Relaxed structures from a DFT study of these cases:
- (cyclopentadienyl)tris(dimethylamido)hafnium adsorbed on a full inhibitor layer of octylphosphonic acid (bound by OctPO3H2 + OH* → PC8H17O3* + H* + H2O; 5.0 per nm²) on amorphous HfO2 with 6.7 OH per nm²
- the reaction [C8H17O3P]H* + HfCp(NMe2)3 → [C8H17O3P]Hf(C5H5)(NMe2)2* + HNMe2 (HfCp(NMe2)3 = (cyclopentadienyl)tris(dimethylamido)hafnium) at a full inhibitor layer of octylphosphonic acid (bound by OctPO3H2 + OH* → PC8H17O3* + H* + H2O; 5.0 per nm²) on amorphous HfO2 with 6.7 OH per nm²
- the reaction O-H* + HfCp(NMe2)3 → O-Hf(C5H5)(NMe2)2* + HNMe2 (HfCp(NMe2)3 = (cyclopentadienyl)tris(dimethylamido)hafnium) at a full inhibitor layer of octylphosphonic acid (bound by OctPO3H2 + OH* → PC8H17O3* + H* + H2O; 5.0 per nm²) on amorphous HfO2 with 6.7 OH per nm²
- (cyclopentadienyl)tris(dimethylamido)hafnium adsorbed on a full inhibitor layer of octylphosphonic acid (bound by OctPO3H2 + OH* → PC8H17O3* + H* + H2O; 5.0 per nm²), less one molecule per cell, on amorphous HfO2 with 6.7 OH per nm²
- the reaction [C8H17O3P]H* + HfCp(NMe2)3 → [C8H17O3P]Hf(C5H5)(NMe2)2* + HNMe2 (HfCp(NMe2)3 = (cyclopentadienyl)tris(dimethylamido)hafnium) at a full inhibitor layer of octylphosphonic acid (bound by OctPO3H2 + OH* → PC8H17O3* + H* + H2O; 5.0 per nm²), less one molecule per cell, on amorphous HfO2 with 6.7 OH per nm²
- the reaction O-H* + HfCp(NMe2)3 → O-Hf(C5H5)(NMe2)2* + HNMe2 (HfCp(NMe2)3 = (cyclopentadienyl)tris(dimethylamido)hafnium) at a full inhibitor layer of octylphosphonic acid (bound by OctPO3H2 + OH* → PC8H17O3* + H* + H2O; 5.0 per nm²), less one molecule per cell, on amorphous HfO2 with 6.7 OH per nm²

They can include metastable forms and reference structures, such as a clean host or a free molecule. Learned potentials proposed many of the starting structures, and made any amorphous part.

A slab (C59H139Hf29N3O75P6), relaxed in r2SCAN+rVV10 with the first 49 atoms held:
311
Lattice="11.0452 0 0 -0.3012 10.8186 0 0 0 42.5" pbc="T T F"
H 3.936 6.808 6
O 4.147 7.473 6.655
H 0.503 1.544 7.021
H 2.618 3.776 7.005
O 1.034 0.885 7.479
O 1.971 3.436 7.627
H 6.892 8.544 7.691
O 1.544 9.102 7.87
O 9.528 8.735 8.066
Hf 3.057 7.979 8.209
H 4.377 10.627 8.22
O 2.018 6.307 8.3
O 4.565 9.685 8.312
O 6.901 8.257 8.61
Hf -0.088 9.996 8.559
O 10.165 4.413 8.75
Hf 2.333 1.742 8.914
O 4.261 1.958 8.916
Hf 1.026 4.792 8.981
H 6.879 6.044 8.958
O 9.872 0.572 9.287
O 6.962 5.309 9.578
O 7.571 2.533 9.751
Hf 8.725 8.243 9.782
O 1.72 0.124 9.932
Hf 5.617 9.168 10.042
O 1.548 3.061 10.13
Hf 8.717 4.309 10.109
O 3.958 7.954 10.117
Hf 5.618 2.347 10.356
O 9.403 6.454 10.389
O 10.53 9.066 10.431
O 5.564 0.263 10.567
Hf 8.797 1.012 10.78
O 7.66 9.826 10.836
O 0.983 5.385 10.872
O 5.046 4.194 10.951
O 6.887 7.56 10.973
O 9.74 2.813 11.216
Hf 6.206 5.764 11.69
O 1.466 8.172 11.661
Hf 0.733 10.249 11.7
Hf -0.152 6.857 11.828
Hf 0.517 3.438 11.92
O 7.726 4.499 11.956
O 4.279 2.079 12.061
O 6.846 1.814 12.203
Hf 3.387 7.977 12.179
O 5.192 9.052 12.168
O 9.961 0.204 12.234
O 1.03 1.487 12.414
O 4.21 6.1 12.377
O 2.771 10.08 12.526
O 10.28 5.036 12.564
Hf 5.299 0.358 12.73
Hf 4.01 3.951 12.731
O 9.407 8.115 12.737
Hf 7.385 8.671 12.73
O 2.102 3.976 13.177
O 6.835 6.835 13.422
O 6.774 10.422 13.467
Hf 7.371 3.12 13.654
O 0.418 9.926 13.698
Hf 10.675 1.086 13.945
O 5.625 4.273 13.885
O 0.347 6.859 13.979
O -0.067 3.154 14.169
O 8.77 1.796 14.31
O 2.944 8 14.295
O 4.219 0.197 14.477
Hf 10.126 5.153 14.543
Hf 2.248 9.857 14.609
O 6.276 1.612 14.66
O 8.152 4.769 14.721
Hf 10.085 8.578 14.69
O 7.897 8.735 14.836
H 4.622 7.157 14.981
O 3.844 2.918 15.191
Hf 1.794 3.462 15.218
O 9.58 10.517 15.24
Hf 7.863 0.147 15.255
O 1.43 1.209 15.271
O 3.021 5.298 15.349
Hf 7.392 6.745 15.423
O 5.252 6.673 15.543
O 9.435 6.832 15.595
O 0.599 4.979 15.81
Hf 1.685 6.804 15.823
O 0.794 8.681 15.845
Hf 4.844 4.689 15.912
Hf 4.841 1.26 16.057
H 1.222 1.059 16.21
O 2.988 10.359 16.642
O 5.937 10.638 16.573
O 6.231 3.028 16.658
O 6.686 5.31 16.992
O 8.474 0.982 17.183
O 3.084 7.918 17.179
O 7.198 7.884 17.184
O 2.013 3.05 17.258
O 8.674 3.79 17.394
P 7.19 3.908 17.517
H 6.219 10.326 17.482
H 0.681 9.244 17.592
O 10.883 1.57 17.848
O 4.052 4.397 17.791
O 1.068 6.405 17.789
P 2.786 9.289 17.762
O 4.103 1.875 17.937
H 9.273 5.096 17.984
O 9.841 10.087 18.027
H 10.918 2.526 18.122
P 9.59 0.731 18.154
P 3.242 3.131 18.159
O 1.321 9.421 18.315
O 9.688 5.941 18.377
H 9.367 9.385 18.537
P 7.12 8.273 18.64
P 0.171 5.645 18.769
O 0.288 4.171 18.946
H 8.999 7.19 18.9
O 6.794 9.715 18.882
H 4.75 9.602 19.117
H 3.9 0.085 19.168
C 6.696 3.616 19.225
H 6.24 6.16 19.226
H 5 7.376 19.195
C 3.685 9.813 19.211
H 6.557 2.527 19.255
O 8.581 8.037 19.262
H 5.7 4.041 19.355
C 6.02 7.179 19.544
H 8 0.944 19.843
C 9.089 1.003 19.854
C 2.945 3.299 19.918
H 9.38 2.023 20.119
H 8.665 3.814 20.119
H 2.597 4.324 20.065
H 0.192 7.597 20.128
H 1.006 2.48 20.301
H 3.956 3.242 20.343
C 0.447 6.545 20.301
H 2.3 1.293 20.447
C 7.625 4.051 20.356
H 1.537 6.531 20.426
H 7.598 5.138 20.475
C 3.113 9.307 20.535
H 9.239 9.801 20.485
H 3.258 8.226 20.621
H 2.032 9.468 20.553
C 2.027 2.334 20.657
C 9.334 10.815 20.872
H 10.703 0.17 21.044
C 6.156 7.332 21.057
H 6.022 8.382 21.336
H 7.182 7.082 21.351
H 7.243 2.299 21.544
H 5.286 5.421 21.536
C 10.82 5.996 21.549
H 9.738 6.163 21.498
H -0.082 4.909 21.593
H 4.155 6.749 21.631
H 3.861 0.27 21.655
C 7.195 3.387 21.661
H 4.817 9.88 21.745
C 3.729 10.008 21.74
H 6.137 3.611 21.844
C 5.19 6.465 21.855
H 7.483 10.818 21.938
C 8.855 0.053 22.178
C 2.097 2.604 22.159
H 1.926 3.675 22.336
H 3.114 2.4 22.523
H 0.08 2.049 22.638
H 8.767 8.778 22.62
H 9.008 1.017 22.678
H 1.229 0.73 22.76
H 9.039 3.462 22.785
H 1.438 6.516 22.796
C 0.346 6.64 22.806
H 0.169 7.723 22.775
C 7.997 3.795 22.888
H 8.043 4.89 22.948
C 1.096 1.799 22.973
C 3.14 9.506 23.05
H 2.052 9.653 23.034
H 3.287 8.422 23.126
C 8.887 9.739 23.139
C 5.437 6.571 23.353
H 9.942 9.797 23.436
H 6.461 6.245 23.573
H 5.393 7.628 23.651
H 4.492 4.716 23.93
H 3.442 6.114 24.034
H 6.95 9.699 24.048
H 7.374 2.143 24.122
H -0.038 4.979 24.109
C 10.842 6.065 24.1
H 9.754 6.201 24.135
H 3.929 0.447 24.198
C 7.395 3.24 24.173
H 6.345 3.551 24.234
C 4.47 5.774 24.219
C 3.715 10.175 24.291
C 7.996 9.767 24.372
H 4.791 9.968 24.358
C 1.202 2.025 24.476
H 1.072 3.093 24.698
H 2.215 1.771 24.813
H 8.179 7.687 24.9
H 8.095 10.742 24.869
H 0.308 0.149 25.034
H 10.219 1.479 24.957
C 0.191 1.213 25.274
H 1.519 6.629 25.253
C 0.427 6.685 25.338
H 9.17 3.406 25.394
C 8.108 3.678 25.445
H 0.19 7.756 25.371
C 8.277 8.668 25.384
H 8.087 4.774 25.514
H 1.949 9.905 25.483
H 3.113 8.61 25.631
C 3.025 9.703 25.561
C 4.799 5.924 25.698
H 9.318 8.738 25.722
H 5.847 5.643 25.863
H 4.735 6.988 25.963
H 6.316 8.609 26.252
H 2.862 5.325 26.423
H 4.067 4.058 26.5
H 7.506 1.982 26.616
H 0.297 4.965 26.617
C -0.01 6.02 26.636
C 7.352 8.729 26.591
C 7.489 3.077 26.701
H 6.429 3.356 26.748
C 3.916 5.134 26.654
H 9.941 6.012 26.695
H 3.749 0.597 26.793
C 0.32 1.399 26.78
C 3.55 10.324 26.848
H 4.624 10.126 26.944
H 0.182 2.458 27.027
H 7.413 9.729 27.035
H 1.347 1.152 27.074
H 7.603 6.674 27.217
H 9.353 0.77 27.282
H 10.249 10.299 27.38
C 10.383 0.545 27.569
C 7.674 7.678 27.642
H 1.65 6.766 27.773
H 9.261 3.301 27.934
C 0.563 6.687 27.878
H 0.193 7.718 27.938
C 8.189 3.509 27.981
H 8.692 7.806 28.023
H 1.742 9.994 28.001
C 4.204 5.499 28.104
H 2.925 8.7 28.132
C 2.814 9.785 28.065
H 8.072 4.582 28.151
H 4.059 6.572 28.265
H 5.239 5.267 28.367
H 6.99 7.726 28.491
H 10.469 0.709 28.646
H 5.35 1.932 28.572
H 2.69 1.776 28.8
H 3.56 4.962 28.802
H 7.789 2.989 28.853
H 3.187 10.212 28.996
H 6.677 10.574 28.994
H 0.631 4.921 29.129
C 0.232 5.939 29.162
H 10.196 5.866 29.307
C 4.757 2.361 29.367
C 3.353 2.273 29.492
H 5.147 8.683 29.495
H 0.657 6.433 30.038
C 6.665 10.771 30.078
H 1.327 0.703 30.223
H 7.202 1.008 30.229
C 5.246 3.086 30.479
C 5.151 8.999 30.55
H 0.798 9.799 30.534
H 7.487 10.186 30.519
C 2.971 2.95 30.677
H 6.279 3.325 30.685
N 5.394 10.422 30.676
H 4.184 8.725 30.977
C 1.031 10.766 31.007
H 1.964 3.048 31.056
H 5.93 8.413 31.06
C 4.141 3.454 31.286
Hf 4.356 0.94 31.444
H 0.509 0.17 31.703
N 2.305 10.725 31.69
H 4.191 4.011 32.21
H 2.061 8.719 32.329
C 2.261 9.719 32.742
H 6.89 0.144 33.161
H 3.207 9.679 33.286
N 5.035 1.089 33.36
H 1.462 9.934 33.468
C 6.311 0.688 33.908
H 3.262 2.068 33.924
H 6.905 1.553 34.242
C 4.234 1.789 34.342
H 4.722 2.709 34.701
H 6.184 0.033 34.783
H 4.039 1.159 35.223

A slab (C59H139Hf29N3O75P6), relaxed in r2SCAN+rVV10 with the first 49 atoms held:
311
Lattice="11.0452 0 0 -0.3012 10.8186 0 0 0 42.5" pbc="T T F"
H 3.936 6.808 6
O 4.147 7.473 6.655
H 0.503 1.544 7.021
H 2.618 3.776 7.005
O 1.034 0.885 7.479
O 1.971 3.436 7.627
H 6.892 8.544 7.691
O 1.544 9.102 7.87
O 9.528 8.735 8.066
Hf 3.057 7.979 8.209
H 4.377 10.627 8.22
O 2.018 6.307 8.3
O 4.565 9.685 8.312
O 6.901 8.257 8.61
Hf -0.088 9.996 8.559
O 10.165 4.413 8.75
Hf 2.333 1.742 8.914
O 4.261 1.958 8.916
Hf 1.026 4.792 8.981
H 6.879 6.044 8.958
O 9.872 0.572 9.287
O 6.962 5.309 9.578
O 7.571 2.533 9.751
Hf 8.725 8.243 9.782
O 1.72 0.124 9.932
Hf 5.617 9.168 10.042
O 1.548 3.061 10.13
Hf 8.717 4.309 10.109
O 3.958 7.954 10.117
Hf 5.618 2.347 10.356
O 9.403 6.454 10.389
O 10.53 9.066 10.431
O 5.564 0.263 10.567
Hf 8.797 1.012 10.78
O 7.66 9.826 10.836
O 0.983 5.385 10.872
O 5.046 4.194 10.951
O 6.887 7.56 10.973
O 9.74 2.813 11.216
Hf 6.206 5.764 11.69
O 1.466 8.172 11.661
Hf 0.733 10.249 11.7
Hf -0.152 6.857 11.828
Hf 0.517 3.438 11.92
O 7.726 4.499 11.956
O 4.279 2.079 12.061
O 6.846 1.814 12.203
Hf 3.387 7.977 12.179
O 5.192 9.052 12.168
O 9.957 0.2 12.246
O 1.025 1.487 12.416
O 4.207 6.103 12.374
O 2.772 10.087 12.53
O 10.28 5.034 12.564
Hf 5.292 0.358 12.731
Hf 4.01 3.95 12.734
O 9.403 8.114 12.715
Hf 7.376 8.674 12.73
O 2.1 3.978 13.174
O 6.839 6.844 13.427
O 6.758 10.42 13.477
Hf 7.378 3.123 13.654
O 0.418 9.936 13.701
Hf 10.684 1.09 13.948
O 5.633 4.286 13.871
O 0.346 6.867 13.963
O -0.065 3.153 14.17
O 8.777 1.776 14.29
O 2.941 8.011 14.294
O 4.227 0.196 14.49
Hf 10.122 5.144 14.542
Hf 2.249 9.867 14.62
O 6.286 1.618 14.665
O 8.153 4.765 14.718
Hf 10.092 8.547 14.65
O 7.918 8.753 14.827
H 4.625 7.191 14.98
O 3.853 2.932 15.174
Hf 1.8 3.478 15.222
Hf 7.846 0.156 15.264
O 1.439 1.221 15.272
O 3.024 5.313 15.335
O 9.605 10.504 15.296
Hf 7.397 6.77 15.447
O 5.255 6.707 15.543
O 9.441 6.83 15.571
O 0.603 4.997 15.807
Hf 1.695 6.82 15.825
O 0.778 8.686 15.844
Hf 4.852 4.714 15.896
Hf 4.851 1.277 16.064
H 1.276 1.092 16.222
O 6.24 3.064 16.637
O 5.939 10.65 16.588
O 2.945 10.396 16.659
H 9.969 10.293 16.807
O 6.671 5.345 16.977
O 8.455 1.113 17.115
O 7.298 7.89 17.208
O 3.097 7.955 17.156
O 2.05 3.095 17.25
O 8.676 3.873 17.373
P 7.192 3.949 17.504
H 6.237 10.319 17.504
O 10.785 1.992 17.731
H 0.665 9.184 17.712
O 4.081 4.44 17.786
O 1.103 6.436 17.785
P 2.79 9.309 17.775
O 9.991 10.399 17.805
O 4.13 1.915 17.932
H 9.285 5.176 17.949
P 9.638 0.988 18.049
H 10.876 2.911 18.155
P 3.274 3.174 18.156
O 9.71 6.021 18.324
O 1.342 9.389 18.382
P 7.101 8.27 18.67
P 0.169 5.718 18.762
O 6.78 9.726 18.856
O 0.279 4.24 18.953
H 8.925 7.185 19.013
H 4.876 7.424 19.036
H 3.9 0.127 19.147
H 6.093 6.188 19.109
H 4.776 9.669 19.09
H 6.594 2.547 19.233
C 6.718 3.638 19.211
C 3.709 9.858 19.203
H 5.719 4.049 19.357
C 5.867 7.201 19.443
O 8.428 7.925 19.457
H 8.087 1.021 19.762
C 9.179 1.055 19.771
C 2.941 3.314 19.905
H 8.701 3.859 20.062
H 2.568 4.327 20.071
H 0.12 7.657 20.131
H 9.315 9.785 20.092
H 9.491 2.024 20.169
H 1.008 2.426 20.158
H 2.328 1.278 20.337
C 7.663 4.077 20.328
C 0.436 6.62 20.291
H 3.936 3.257 20.365
H 1.528 6.661 20.387
H 7.616 5.162 20.462
C 3.182 9.364 20.55
C 2.012 2.302 20.563
H 2.096 9.487 20.592
C 9.389 10.719 20.641
H 3.37 8.292 20.658
H 10.745 0.051 20.887
C 5.908 7.268 20.972
H 5.129 5.277 21.204
H 6.936 7.082 21.302
H 5.671 8.279 21.313
H 7.27 2.29 21.459
H 3.938 6.519 21.492
C 7.277 3.374 21.627
H -0.015 4.942 21.56
C 10.872 6.027 21.555
H 9.787 6.182 21.56
H 7.485 10.553 21.579
H 3.846 0.359 21.651
C 4.991 6.262 21.662
C 3.801 10.114 21.725
H 4.896 10.072 21.678
H 6.241 3.635 21.879
C 8.533 10.625 21.898
C 1.994 2.522 22.072
H 8.817 8.517 22.222
H 1.745 3.571 22.279
H 0.004 1.797 22.437
H 8.915 0.736 22.476
H 3.005 2.372 22.477
H 1.247 0.569 22.557
H 9.195 3.38 22.625
H 1.548 6.566 22.713
C 1.021 1.614 22.805
C 8.157 3.677 22.831
C 0.455 6.639 22.802
H 0.23 7.712 22.839
C 8.841 9.445 22.808
H 8.188 4.759 23.009
H 3.569 8.501 23.13
H 2.212 9.597 23.072
C 3.309 9.565 23.057
C 5.263 6.164 23.158
H 9.856 9.537 23.211
H 6.315 5.891 23.309
H 4.522 4.165 23.437
H 6.834 9.223 23.531
H 5.147 7.154 23.619
H 3.325 5.405 23.736
H 7.724 1.876 23.923
C 4.384 5.157 23.887
H 0.231 4.896 24.027
C 7.838 9.365 23.954
C 7.647 2.96 24.075
C 0.026 5.972 24.099
H 3.92 0.554 24.18
H 6.573 3.161 24.185
H 9.987 6.063 24.23
C 1.056 1.786 24.315
H 4.937 10.229 24.312
C 3.843 10.303 24.276
H 8.077 7.291 24.486
H 7.81 10.334 24.472
H 0.754 2.807 24.579
H 10.182 0.888 24.728
H 2.089 1.681 24.668
H 0.184 10.588 24.768
C 8.106 8.272 24.977
C 0.182 0.785 25.053
H 1.826 6.508 25.141
H 9.43 3.233 25.268
C 0.742 6.533 25.32
C 8.343 3.34 25.374
C 4.684 5.077 25.379
H 0.487 7.594 25.445
H 9.124 8.384 25.375
H 5.763 4.938 25.524
H 2.156 9.779 25.5
H 4.191 3.003 25.601
H 8.169 4.404 25.58
C 3.251 9.774 25.575
H 6.101 8.104 25.738
H 3.532 8.719 25.702
H 2.86 4.087 25.95
H 4.441 6.038 25.854
C 3.94 3.953 26.089
C 7.109 8.285 26.131
H 8.205 1.471 26.425
H 0.622 4.701 26.431
H 6.757 2.444 26.511
C 0.265 0.926 26.565
C 7.851 2.502 26.55
C 0.44 5.771 26.602
H 7.084 9.291 26.571
H 3.684 0.793 26.678
H 10.417 5.855 26.847
H 7.48 6.252 26.788
C 3.663 10.56 26.811
H 1.319 0.97 26.862
H 10.872 1.884 26.864
H 4.756 10.553 26.904
H 9.268 10.533 26.992
H -0.256 9.646 27.065
C 7.44 7.261 27.208
C 10.316 10.606 27.296
H 2.333 6.261 27.485
C 4.267 3.871 27.574
H 5.337 3.719 27.733
H 8.416 7.47 27.656
C 1.279 6.23 27.789
C 8.28 3.04 27.908
H 9.367 3.145 27.972
H 1.013 7.261 28.049
H 6.706 7.253 28.017
H 1.933 10.031 28.005
H 3.739 3.047 28.06
H 7.85 4.029 28.083
H 3.987 4.793 28.089
C 3.022 10.013 28.079
H 3.312 8.972 28.249
H 10.344 10.742 28.379
H 7.958 2.384 28.72
H 1.438 4.305 28.763
H 5.612 9.423 28.778
H 8.243 9.848 28.829
C 1.119 5.323 29
H 3.309 10.591 28.959
H 0.075 5.277 29.318
H 10.107 7.798 29.311
H 8.71 5.782 29.417
C 6.15 9.933 29.561
C 7.541 10.172 29.579
H 4.62 7.701 29.674
H 1.713 5.669 29.85
H 4.415 6.04 30.241
C 9.91 7.919 30.389
C 8.509 5.995 30.478
C 4.45 7.093 30.562
H 10.009 8.98 30.629
H 7.511 5.622 30.714
C 5.593 10.484 30.742
C 8.152 0.047 30.771
N 8.607 7.414 30.76
H 10.713 7.385 30.919
H 3.45 7.34 30.954
H 4.553 10.447 31.031
H 9.133 0.371 31.088
H 9.24 5.418 31.065
C 6.945 0.24 31.49
Hf 7.095 8.561 31.502
N 5.483 7.301 31.554
H 6.853 0.73 32.447
H 5.238 5.38 32.406
C 5.233 6.44 32.7
H 4.246 6.643 33.145
H 9.507 7.751 33.368
H 5.993 6.584 33.467
N 7.621 8.653 33.469
H 5.783 9.558 33.951
C 8.862 8.25 34.093
C 6.737 9.295 34.418
H 9.41 9.109 34.51
H 7.172 10.217 34.837
H 8.682 7.552 34.925
H 6.509 8.63 35.264

A slab (C59H139Hf29N3O75P6), relaxed in r2SCAN+rVV10 with the first 49 atoms held:
311
Lattice="11.0452 0 0 -0.3012 10.8186 0 0 0 42.5" pbc="T T F"
H 3.936 6.808 6
O 4.147 7.473 6.655
H 0.503 1.544 7.021
H 2.618 3.776 7.005
O 1.034 0.885 7.479
O 1.971 3.436 7.627
H 6.892 8.544 7.691
O 1.544 9.102 7.87
O 9.528 8.735 8.066
Hf 3.057 7.979 8.209
H 4.377 10.627 8.22
O 2.018 6.307 8.3
O 4.565 9.685 8.312
O 6.901 8.257 8.61
Hf -0.088 9.996 8.559
O 10.165 4.413 8.75
Hf 2.333 1.742 8.914
O 4.261 1.958 8.916
Hf 1.026 4.792 8.981
H 6.879 6.044 8.958
O 9.872 0.572 9.287
O 6.962 5.309 9.578
O 7.571 2.533 9.751
Hf 8.725 8.243 9.782
O 1.72 0.124 9.932
Hf 5.617 9.168 10.042
O 1.548 3.061 10.13
Hf 8.717 4.309 10.109
O 3.958 7.954 10.117
Hf 5.618 2.347 10.356
O 9.403 6.454 10.389
O 10.53 9.066 10.431
O 5.564 0.263 10.567
Hf 8.797 1.012 10.78
O 7.66 9.826 10.836
O 0.983 5.385 10.872
O 5.046 4.194 10.951
O 6.887 7.56 10.973
O 9.74 2.813 11.216
Hf 6.206 5.764 11.69
O 1.466 8.172 11.661
Hf 0.733 10.249 11.7
Hf -0.152 6.857 11.828
Hf 0.517 3.438 11.92
O 7.726 4.499 11.956
O 4.279 2.079 12.061
O 6.846 1.814 12.203
Hf 3.387 7.977 12.179
O 5.192 9.052 12.168
O 9.959 0.205 12.234
O 1.029 1.487 12.413
O 4.211 6.1 12.377
O 2.772 10.081 12.524
O 10.279 5.036 12.563
Hf 5.299 0.357 12.728
Hf 4.011 3.951 12.733
O 9.405 8.115 12.738
Hf 7.385 8.671 12.732
O 2.103 3.976 13.176
O 6.835 6.834 13.423
O 6.772 10.422 13.472
Hf 7.373 3.119 13.654
O 0.416 9.927 13.696
Hf 10.674 1.086 13.945
O 5.625 4.271 13.889
O 0.347 6.859 13.975
O -0.066 3.153 14.167
O 8.772 1.798 14.314
O 2.945 8.002 14.291
O 4.222 0.2 14.476
Hf 10.124 5.153 14.542
Hf 2.248 9.86 14.604
O 6.282 1.617 14.669
O 8.151 4.768 14.724
Hf 10.084 8.579 14.69
O 7.894 8.734 14.84
H 4.624 7.156 14.984
O 3.844 2.917 15.195
Hf 1.794 3.462 15.216
O 9.58 10.517 15.241
Hf 7.863 0.149 15.26
O 1.429 1.209 15.269
O 3.024 5.297 15.346
Hf 7.392 6.745 15.427
O 5.254 6.672 15.547
O 9.436 6.833 15.594
O 0.6 4.979 15.804
Hf 1.685 6.804 15.813
O 0.794 8.682 15.839
Hf 4.844 4.687 15.915
Hf 4.842 1.261 16.06
H 1.225 1.052 16.208
O 2.98 10.359 16.633
O 5.935 10.637 16.577
O 6.228 3.025 16.675
O 6.686 5.309 16.996
O 8.479 0.975 17.193
O 3.082 7.916 17.167
O 7.203 7.879 17.194
O 2.002 3.055 17.258
O 8.675 3.791 17.398
P 7.192 3.909 17.527
H 6.219 10.323 17.486
H 0.675 9.236 17.589
O 4.047 4.397 17.793
O 1.062 6.413 17.774
P 2.781 9.286 17.75
O 10.887 1.546 17.871
O 4.091 1.876 17.936
H 9.275 5.107 17.991
O 9.83 10.064 18.034
H 10.914 2.504 18.129
P 9.588 0.711 18.167
P 3.232 3.134 18.159
O 1.317 9.415 18.308
O 9.686 5.954 18.38
P 7.11 8.27 18.649
H 9.359 9.366 18.554
P 0.173 5.664 18.77
H 8.989 7.189 18.918
O 6.784 9.714 18.884
O 0.292 4.194 18.963
H 3.879 0.089 19.145
H 4.751 9.624 19.088
C 6.711 3.625 19.243
H 6.228 6.16 19.238
H 4.984 7.372 19.186
C 3.683 9.818 19.189
H 6.575 2.536 19.281
O 8.566 8.033 19.285
H 5.715 4.05 19.381
C 6 7.179 19.548
H 7.998 0.883 19.862
C 9.086 0.977 19.869
C 2.938 3.305 19.919
H 9.344 2.008 20.125
H 8.694 3.833 20.105
H 2.6 4.334 20.065
H 0.181 7.633 20.102
H 0.991 2.513 20.323
H 3.95 3.238 20.342
C 0.465 6.59 20.282
H 2.269 1.307 20.447
C 7.656 4.066 20.361
H 1.558 6.603 20.374
H 7.627 5.154 20.478
C 3.138 9.313 20.523
H 2.05 9.425 20.548
H 9.298 9.793 20.517
H 3.337 8.243 20.634
C 2.014 2.35 20.665
C 9.368 10.813 20.894
H 10.732 0.2 21.056
C 6.119 7.335 21.064
H 5.937 8.376 21.348
H 7.153 7.125 21.363
H 5.285 5.393 21.485
H 9.805 6.192 21.545
H 3.786 0.319 21.604
H 7.285 2.315 21.557
H 0.015 4.966 21.619
C -0.153 6.048 21.561
H 4.836 10.033 21.649
C 7.259 3.404 21.678
H 4.141 6.701 21.669
C 3.741 10.074 21.694
H 6.212 3.645 21.901
C 5.186 6.421 21.852
H 7.524 10.779 21.974
C 8.895 0.045 22.206
C 2.111 2.616 22.167
H 1.907 3.68 22.352
H 3.144 2.448 22.503
H 9.028 1.02 22.692
H 0.133 1.952 22.686
H 9.149 3.457 22.725
H 1.542 6.641 22.733
H 0.235 7.806 22.742
H 8.886 8.784 22.67
H 1.362 0.707 22.811
C 0.448 6.73 22.784
C 8.114 3.794 22.877
H 8.169 4.888 22.95
C 1.167 1.77 23.007
C 3.264 9.55 23.038
H 3.525 8.488 23.129
H 2.167 9.588 23.083
C 8.962 9.753 23.182
C 5.471 6.461 23.348
H 6.496 6.113 23.529
H 10.009 9.858 23.494
H 5.448 7.505 23.693
H 4.516 4.592 23.855
H 3.483 5.996 24.037
H 7.559 2.125 24.119
H 0.194 5.09 24.144
C -0.033 6.164 24.109
H 7.013 9.639 24.06
H 4.947 10.333 24.115
H 3.832 0.542 24.172
C 7.567 3.222 24.18
C 4.509 5.637 24.194
H 9.92 6.241 24.17
C 3.853 10.313 24.213
H 6.515 3.519 24.284
C 8.05 9.75 24.403
C 1.285 2.034 24.503
H 1.025 3.079 24.714
H 2.332 1.921 24.813
H 8.325 7.682 24.932
H 8.1 10.73 24.898
H 0.638 0.069 25.101
H 10.402 1.268 25.094
H 1.687 6.833 25.218
H 9.393 3.413 25.317
C 0.593 6.853 25.313
H 0.315 7.916 25.306
C 0.414 1.115 25.351
C 8.327 3.655 25.426
C 8.348 8.663 25.425
H 8.279 4.749 25.52
H 3.81 8.65 25.555
C 3.493 9.701 25.556
C 4.849 5.708 25.677
H 2.402 9.68 25.682
H 5.884 5.373 25.829
H 9.367 8.789 25.813
H 4.831 6.759 25.992
H 6.348 8.529 26.181
H 4.038 3.839 26.389
H 2.882 5.156 26.352
H 5.19 10.592 26.526
H 7.876 1.92 26.606
C 3.924 4.912 26.59
C 0.192 6.226 26.64
C 7.359 8.665 26.583
C 7.79 3.01 26.699
H 0.513 5.175 26.653
H 10.143 6.206 26.721
C 4.131 10.408 26.745
C 0.612 1.322 26.847
H 6.716 3.221 26.785
H 3.971 0.576 26.872
H 1.661 1.115 27.089
H 0.45 2.379 27.089
H 7.366 9.653 27.06
H 7.63 6.599 27.167
H 9.695 0.64 27.479
H 10.634 10.205 27.507
C 7.644 7.592 27.623
C 10.748 0.447 27.7
H 1.863 7.037 27.723
C 0.777 6.944 27.85
H 9.589 3.342 27.868
H 0.388 7.97 27.879
H 4.45 8.6 27.88
C 8.509 3.481 27.957
C 4.005 9.589 28.02
H 8.331 4.544 28.137
C 4.2 5.201 28.06
H 8.63 7.737 28.076
H 5.234 4.956 28.319
H 4.048 6.262 28.279
H 2.955 9.442 28.291
H 6.902 7.598 28.425
H 5.266 1.709 28.487
H 3.553 4.622 28.722
H 10.901 0.622 28.767
H 8.178 2.931 28.841
H 4.503 10.054 28.872
H 2.68 1.41 29.095
H 7.026 0.732 29.202
H 0.902 5.233 29.172
C 0.47 6.237 29.163
H 10.436 6.134 29.308
C 4.777 2.099 29.367
H 7.343 9.917 29.471
C 3.408 1.954 29.679
C 7.434 0.063 29.959
H 0.875 6.781 30.019
H 1.318 9.646 30.027
H 8.405 0.471 30.284
C 5.386 2.853 30.4
H 3.202 8.119 30.427
H 6.43 3.127 30.454
C 3.168 2.614 30.907
H 1.505 0.323 30.977
C 1.556 10.109 31
N 6.227 10.718 31.076
N 2.967 10.038 31.298
H 2.222 2.675 31.427
C 4.392 3.176 31.35
C 3.391 8.652 31.373
Hf 4.675 0.689 31.498
H 4.461 8.575 31.583
H 6.981 8.806 31.605
H 0.962 9.573 31.757
C 6.827 9.807 32.04
H 2.852 8.11 32.166
H 4.538 3.737 32.26
H 7.815 10.169 32.367
H 6.198 9.702 32.926
H 6.53 1.949 33.372
N 4.781 0.791 33.531
H 2.788 10.496 34.047
C 5.829 1.587 34.133
C 3.858 0.288 34.522
H 5.431 2.464 34.669
H 6.413 1 34.859
H 3.36 1.102 35.073
H 4.075 10.486 35.271
